First-principles data

- amorphous phase of In-Ga-Zn-O with 1:4:1 cation stoichiometry, O atom (bonded to 1 In, 1 Ga and 1 Zn at 1.84 to 2.08 Å), quenched sample no. 3, free of defects: HSE06 on r²SCAN geometries (remark: such values missed their lab check; a learned potential made the glass) quadrupole coupling C_Q of ¹⁷O 4.84 MHz